We ran ωB97M-V//r²SCAN+rVV10 on adsorption structure of NH$_{3}$ on dehydrated a-SiO$_{2}$ bearing 1.4 free OH nm⁻² and strained, surface-exposed silicon atoms (adsorbed without dissociation, 0.69/nm²) (remark: the same calculation in r2SCAN+rVV10 missed its lab check; one small patch, and a learned potential made the glass; the surface is metastable, as it has a lower form) and found that its adsorption energy (negative if bound) is -1.53 eV.
We ran r²SCAN on an O atom (neighbours Zn at 1.86 Å (which has 3 O), In at 2.04 Å (5 O), In at 2.10 Å (5 O); 3.3 Å from the defect) at an O vacancy (charge +2; the missing O was bonded to 2 In and 1 Ga; nearest metals In at 2.3 Å, Ga at 2.9 Å, In at 3.0 Å, Ga at 3.7 Å and Ga at 3.8 Å) in a-InGaZnO$_{4}$ (remark: not checked against measurements; a learned potential made the glass; without the cell's charged background, about 0.2 eV higher per unit of positive charge; with the core hole its sign may differ) and found that its initial-state O 1s binding-energy shift (relative to its element's mean in the defect-free film) is 0.03 eV and its initial-state O 1s binding-energy shift (relative to the same atom without the defect) is 0.65 eV.